First-principles data

intermetallic Ca3Ni8Pt (space group R-3m); r2SCAN meta-GGA; net magnetic moment μ 0.27 μB per atom
Ag1 Br2 Cl1 Na2 (space group I4/mmm); r2SCAN+rVV10; E_form -1.42 eV per atom
luzonite Ga3AlAs4 (space group P-43m); r2SCAN meta-GGA; bandgap pressure coefficient αP 101 meV/GPa; calculated derivative of the band gap with respect to ln V -7.41 eV; calculated direct-gap volume deformation potential aV -7.41 eV; bulk modulus (K) 73.2 GPa; vs experiment: Al0.25Ga0.75As (alloy, F-43m): pressure slope of the gap = 122 meV/GPa (linear coefficient of quadratic fit, photoluminescence)
intermetallic RuPd3Pt4 (space group I4/mmm); r2SCAN meta-GGA; V/N 15.0 Å³ per atom
NaB3H8 (sodium octahydrotriborate) (space group Pmmn); r2SCAN+rVV10; calculated smallest valence-to-conduction band separation at the same k-point 5.23 eV
Hf3 N6 P1 (space group Cmc2_1); r2SCAN meta-GGA; E_form -1.42 eV per atom
intermetallic Ca5Sn2 (space group Ibam); r2SCAN meta-GGA; Sn 5s electron count per atom (filled states) 1.7; EF-referenced center of mass of the occupied Sn 5s partial DOS -7.34 eV; Sn 5p electron count per atom (filled states) 4.4; EF-referenced center of mass of the occupied Sn 5p partial DOS -1.91 eV
Au1 Ba5 O1 P2 (space group Cmc2_1); r2SCAN+rVV10; Ba 5p electron count per atom (filled states) 5.9; EF-referenced center of mass of the occupied Ba 5p partial DOS -14.28 eV; Au 5d electron count per atom (filled states) 9.8; EF-referenced center of mass of the occupied Au 5d partial DOS -4.86 eV; P 3p electron count per atom (filled states) 4.8; EF-referenced center of mass of the occupied P 3p partial DOS -2.13 eV